First-principles data

Crystal  Symmetry  System  Theory  Remark  Axial hyperfine parameter b of ⁹¹Zr (defined by A∥ = a + 2b) [MHz]
ordered Hf0.5Zr0.5O2  Pc  (La_Zr–W_Hf) defect complex, polar orthorhombic phase, Hf and Zr in alternate (001) planes, charge -3, spin 1, about C1 symmetry, nucleus: Zr with 7 O at 2.06 to 2.22 Å, 3.46 Å from the atom with the most spin  HSE  hardly checked against measurements for such a metal; the isotropic part lacks core polarization  -0.46
monoclinic ZrO2  P21/c  Cd on Zr's site, charge -1, spin 1/2, about C1 symmetry, nucleus: Zr with 7 O at 1.99 to 2.32 Å, 4.71 Å from the atom with the most spin  r2SCAN on HSE06 geometries  this charge is never the stable one; the isotropic part lacks core polarization; in a test radical the isotropic part was over 25% off the all-electron value  -1.31